With DFT (PBEsol), we obtain for GaAlNP (P3m1) an average volume per atom of 15.4 Å^3/atom.
Calculations on LaIrGe (I41md) with DFT (r2SCAN) yield an average volume per atom of 22.7 Å^3/atom.